Calculated properties

* a-InGaZnO4 surface at a coverage of 6.9 OH/nm², band of the C-C stretch of CH3 bonded to C (mixed with the O-C stretch of CH2 bonded to C and O; the higher in wavenumber of 2 such; one mode per cell) at the reacting site after the step O-H* + Si(OEt)4 → O-Si(OEt)3* + EtOH, 1.2 nm² cell: r²SCAN+rVV10 (remark: such values missed their lab check in r2SCAN+rVV10; one small patch, and a learned potential made the glass; the product may have lower forms) harmonic vibrational frequency 1083 cm^-1
* c-BN, N on the B site (N_B), charge +1, C3v symmetry: PBEsol at r²SCAN's lattice average distance between the defect N atom and 3 neighboring N atoms 1.460 angstrom
* β-Ga2O3 (C2/m), Al on Ga's site next to a vacancy of O, on the O site with 3 Ga neighbours at a mean 1.91 Å and the Ga site with 6 O neighbours at a mean 2.00 Å, net spin 0 μB at charge +2 and 1 μB at charge +1, in a metastable form at charge +2: HSE (remark: one charge is never the lowest (negative U); the pair isn't bound at some charges; one vibration describes it poorly; the host also self-traps holes; such barriers missed their lab check, and real ones can be far lower) classical thermal barrier for hole capture from the 1D configuration-coordinate model, starting charge state +1 0.48 eV
* the aqueous conversion of [La(SO4)(OH)(H2O)6] (distorted dodecahedral, singlet, ligand bound by 1 sulfuryl O) to [La(SO4)(OH)(H2O)3] (octahedral, singlet, ligand bound by 2 sulfuryl O), balanced by liquid water; ligand, in any protonation state: sulfate: LC-ωPBE-D3(BJ)/SMD//B3LYP-D4 with no outer waters (remark: not checked against measurements) standard Gibbs free energy change at 25 °C -13.5 kJ mol⁻¹
* baddeleyite (ZrO2), Zr-site Be (Be_Zr), charge -1, spin 1/2, about C1 symmetry, nucleus: Be with 3 O at 1.53 to 1.57 Å and 1 Zr at 2.61 Å, part of the defect, 3.27 Å from the atom with the most spin: DD-PBE0 on HSE06 geometries (remark: this charge is never the stable one) isotropic hyperfine coupling constant for ⁹Be 0.11 MHz, axial component b of the beryllium-9 hyperfine tensor (A∥ = A_iso + 2b) -0.25 MHz, ⁹Be quadrupole coupling constant 2.03 MHz, Voronoi atomic spin population ρ 0.000 electrons
* a rearranged form of bare C54-TiSi2(001), after adsorbing 5.1 O per nm², 1.57 nm² cell: r²SCAN+rVV10 (remark: a rebuilt layer, which a real surface needn't reach) no. of broken back bonds (whole cell) 12
* dangling-bond center Ga2Al≡As• near the interface between Al2O3 and an As-terminated GaAs(001) substrate, 1.0 Å into the GaAs from interface 2, the lower As-terminated (001) face of GaAs against Al2O3, total charge 0, reaction: As-H + H2O → As-OH + H2: HSE (remark: one path at one site in one model; more than one step, with one saddle converged; not checked against measurements) barrier for the forward reaction 2.65 eV, energy of the transition state relative to the final state 2.82 eV
* TiN (Fm-3m, cubic), ordered alloy with tantalum at a site fraction x = 1/8 on the titanium sublattice, neutral Ti7TaN8 cell of symmetry Fm-3m: RPBE lattice constant a_avg expressed for the parent unit cell 4.297 angstrom
* single interstitial Ir atom in a-TiB2, relaxed from the largest voids, mean over sites: PBEsol on r²SCAN geometries (remark: the same calculation in r2SCAN missed its lab check; a learned potential made the glass; the glass settled further at some sites; an estimate, as the glass settled further at some sites; some hops end in hardly any well; single hops understate the barrier to diffusion) transition-state solution energy for the easiest hop, relative to bulk iridium 1.06 eV
* amorphous InGaO_x (In/Ga = 1/2), In atom (bonded to 6 O at 2.05 to 2.51 Å), defect-free, quenched sample 3: LAK on r²SCAN geometries (remark: such values missed their lab check, which had only other elements; a learned potential made the glass) ¹¹⁵In quadrupolar coupling constant C_Q 341 MHz
* Si(110) slab with H atoms on the remaining surface sites, band of the Ge-H stretch of GeH bonded to Ge and two Si (one mode per cell) at the reacting site after the step GeH4(g) → GeH3* + H* (at two bonded surface atoms (bare Ge and bare Ge)), 1.3 nm² cell: rev-vdW-DF2 (remark: the product may have lower forms) harmonic vibrational frequency 1969 cm^-1
* non-crystalline In–Ga–Zn oxide with [In]:[Ga]:[Zn] = 1:3:6, O atom (neighbours Ga at 1.86 Å (which has 4 O), Zn at 1.91 Å (4 O), Zn at 2.00 Å (4 O), Zn at 2.14 Å (5 O); 3.31 Å from the defect) at an O vacancy with one H 3.7 Å away (charge -1; as H on metal; the missing O was bonded to 1 Ga and 3 Zn; the metals nearest to the vacant site are Ga at 1.3 Å, Ga at 1.7 Å, Zn at 2.3 Å, Zn at 3.3 Å and Zn at 3.4 Å): HSE06 ΔSCF on r²SCAN geometries (remark: not checked against measurements; a learned potential made the glass; metals trap two of the electrons, and in HSE06 such forms are almost never as stable as charge +1; without the cell's charged background, about 0.2 eV higher per unit of positive charge) O 1s binding energy relative to the average for oxygen in the defect-free film -0.02 eV
* GaAl7N8 (Cm, monoclinic), Ga-site Re (Re_Ga), an ordered alloy: HSE shortest Re–N separation, defect charge +4 1.81 angstrom, distance of the Re atom from the lattice site, charge +4 0.04 angstrom, shortest Re–N separation, defect charge +3 1.85 angstrom, distance of the Re atom from the lattice site, charge +3 0.07 angstrom, shortest Re–N separation, defect charge +2 1.91 angstrom, distance of the Re atom from the lattice site, charge +2 0.11 angstrom
* HBr adsorbed on Al/Sc-terminated Al3Sc(111) precovered with 8.6 Br per nm², 1.16 nm² cell: rev-vdW-DF2 (remark: this method missed its lab check on clean surfaces) adsorbate binding energy (negative = attractive) -0.21 eV
* organosilica glass (SiCOH) with equimolar CH3 and Si (model composition Si22C22O33H66), one NO molecule, at one cell's bottleneck, centred 2.22 Å from the nearest atom of the undisturbed glass, closest contact O to H 2.39 Å: r²SCAN+rVV10 (remark: the glass is a bond-switching model; the search can miss sites where the gas takes an electron or reacts; the gas only turns or shifts at the saddle; the barrier is only a lower bound for its path; a lower path may be missing) length of the activated jump 0.2 angstrom, maximum net host-atom displacement Δr_max for the jump 0.1 angstrom, migration energy Em for that individual jump from its shallower side, computed with coarser settings 0.34 eV, barrier height of that single hop above the lower of its two minima, at coarser numerical settings 0.37 eV
* Mo(110), with half a layer of O in threefold hollows (2×1), C atom (in C12H10Co2O6; bonded to O, C and 2 Co) of reacted dicobalt hexacarbonyl tert-butylacetylene (rearranged), coverage 0.55 per nm²: RPBE ΔSCF on r²SCAN+rVV10 geometries (remark: not checked against measurements; other products may be lower) core-level C 1s binding-energy shift (relative to C bonded to O and Co in gaseous CCTBA, a mean over 6 such atoms, after adding the adsorbate-free surface's work function) -2.71 eV
* single interstitial Ni atom in a-GeS2, Fermi level at mid-gap: HSE06 on r²SCAN geometries (remark: not checked against measurements; a learned potential made the glass; the guest binds to a flaw of the glass in some cells) stable charge state q 0.00 e
* bare MgO(100), ligand transfer O* + CF4 → O-CF3* + F*, which hands F to a top Mg atom (originally bonded to 5 O), 1.41 nm² cell: HSE06-D3(BJ)//r²SCAN+rVV10 (remark: not checked against measurements) energy barrier from the adsorbed state 2.61 eV, transition-state energy relative to the separated reactants 2.38 eV, activation barrier in the reverse direction 2.90 eV, overall barrier height, max(Ej − Ei) for state j after state i 2.61 eV
* α-cristobalite SiO2(101) surface with 4.9 single silanol groups per nm², O atom (in C3H9O4Si; bonded to O and Si; accepting an H bond from O) of the adsorbed product of the step O-SiHMe(OEt)* + O3 → O-SiMe(OEt)(OOOH)* (earlier: SiHMe(OEt)2 binds at O-H and loses OEt as EtOH), coverage 0.61 per nm²: r²SCAN ΔSCF on r²SCAN+rVV10 geometries (remark: not checked against measurements; the product may have lower forms) initial-state contribution to the O 1s core-level shift relative to O bonded to O in gas-phase O3 -1.18 eV
* In_As in the vicinity of the HfO2/InAs(001) (In-terminated) interface, 1.1 Å into the InAs from interface 2, the lower cation-terminated (001) face of InAs against HfO2, at a site bonded to 4 In: HSE (remark: one site in one model; includes a wider rearrangement of the stack; its depth differs with its charge; this method missed its lab check) defect effective U parameter centered on charge state 0 0.46 eV
* A-type La2O3, H-vacancy pair (H_i–V_O), charge -3, spin 1, on the O site with 4 La at a mean 2.39 Å, about C3v symmetry, nucleus: La with 7 O at 2.37 to 2.79 Å, 3.87 Å from the atom with the most spin, mean of 3 alike: DD-PBE0 on HSE06 geometries (remark: not fully relaxed) Voronoi atomic spin population ρ 0.041 electrons
* GaF3(01-12) at its fivefold site, reaction Ga(OH)* + 2 F* → Ga vacancy + GaF2(OH)(g) at a top Ga atom (originally bonded to 5 F), 2.01 nm² cell: rev-vdW-DF2//r²SCAN+rVV10 (remark: not checked against measurements) etch product desorption energy 4.21 eV
* individual titanium atom adsorbed on the (111) surface of iridium under an equibiaxial compressive strain of 1.5%: r²SCAN+rVV10 (remark: this method missed its lab check on metal adatoms) energy of adsorption from the free atom (negative for stable adsorption) -6.306 eV
* Zn_Ga near the interface of the Si3N4-capped polar faces of GaN, 3.5 Å into the GaN from interface 1, the Ga face, (0001), of GaN against Si3N4: r²SCAN (remark: one site in one model; shallow levels aren't counted) stable charge state across the GaN band gap -1 e
* Ru (P6_3/mmc, hexagonal), foreign Co atom on the (0001) crystal face, unreconstructed, with the A step (close-packed, with a square microfacet), on the vicinal (01-19) surface with terraces 10.5 Å wide on average, between A and B steps in turn, one Co per 8.1 Å of step, with Co in place of a top-layer Ru atom in the terrace's middle: RPBE on rescaled PBEsol geometries magnetic moment on the Co atom 1.5 Bohr magnetons
* O interstitial near the amorphous Al2O3/amorphous SiO2 interface, 5.6 Å into the amorphous SiO2 from interface 1, bonded to 1 O + 1 Si at charge +1, bonded to 2 Si at charge -2: r²SCAN (remark: one site in one model; not converged with the cell's size; the same calculation in HSE06 missed its lab check) trap energy ET − EV for the 0/-2 transition, with respect to the a-Al2O3 valence band 2.44 eV
* single H trapped at an O vacancy in amorphous In–W–O with an In:W cation ratio of 14:1, mean over sites: HSE06 (relaxed in HSE06) (remark: a learned potential made the glass; not checked against measurements; only 6 of 12 sites gave a value) vacancy-filling energy per H relative to H2 gas, with charge +2 empty and +1 filled and the Fermi energy at the conduction-band minimum (negative if favorable) 0.29 eV
* gaseous PO(OMe)2, name: dimethoxooxophosphorus: binary-encounter-Bethe (BEB) theory on G0W0 levels//ωB97X-D3(BJ) (remark: not checked against measurements) Maxwell-averaged electron ionisation rate coefficient ⟨σv⟩ at Te = 2 eV 2e-16 m³/s, Maxwell-averaged electron ionisation rate coefficient ⟨σv⟩ at Te = 3 eV 1.9e-15 m³/s, Maxwell-averaged electron ionisation rate coefficient ⟨σv⟩ at Te = 5 eV 1.4e-14 m³/s, Maxwell-averaged electron ionisation rate coefficient ⟨σv⟩ at Te = 10 eV 8.1e-14 m³/s
* AlN(0001) with 3/4 ML of F (1 ML = one per top-layer Al atom), surface Al atom (bonded to 3 N and F; 1.8 Å below the adsorbate-free surface's top heavy atom) beside intact adsorbed HNMe2, coverage 1.00 per nm²: r²SCAN ΔSCF on r²SCAN+rVV10 geometries (remark: its lab check passed, but had no case like this; the slab has an unscreened polarization field; the slab's own field lowers the top's lines by roughly 0.55 eV against the substrate's; its calibration, in a metal, may not carry over; a bond of the surface opens) binding energy Eb of the aluminum 2p3/2 level with respect to the vacuum level of the surface without adsorbates (calibrated to one measured line) 80.86 eV
* the reaction Co(iPr-dad)2(g) + SiH4(g) → CoSi(s) + iPr-dad(g) + CH3CH(CH3)NCCHNC(CH3)CH3(g) + 3 H2(g), iPr-dad: 1,4-diisopropyl-1,4-diazabutadiene: ωB97M(2) with measured sublimation enthalpies and rev-vdW-DF2's formation energy of the solid (remark: the same calculation in ωB97M-V missed its lab check) reaction enthalpy at 298 K 0.87 eV
* amorphous InZnO_x (In/Zn = 1/2), O atom (of a hydroxyl; neighbours Zn at 1.99 Å (which has 4 O), Zn at 2.13 Å (4 O), In at 2.29 Å (6 O); H at 0.989 Å; 0.99 Å from the defect) at interstitial H (charge +1; as a hydroxyl; nearest metals Zn at 2.5 Å, Zn at 2.5 Å, In at 2.7 Å, In at 2.9 Å and Zn at 3.1 Å), 1 eV broadening, energy scale calibrated to ZnO's measured peak: LAK with a full core hole on r²SCAN geometries (remark: such values missed their lab check; a learned potential made the glass; includes a lasting rearrangement of the glass) photon energy at which the O K-edge absorption cross section first reaches 0.25 Mb 533.65 eV, intensity-weighted mean energy of the O K-edge absorption (528–548 eV) 539.29 eV, photon energy of the 1st of 2 absorption maxima at the oxygen K edge 538.0 eV, position of the 2nd of 2 oxygen K-edge absorption peaks 545.9 eV
* 4H-SiC, Si-Ga pair (Si_C–Ga_Si), 4H polytype, charge 0, Cs symmetry: PBEsol at r²SCAN's lattice average distance between the defect Si atom and 3 neighboring Si atoms 2.159 angstrom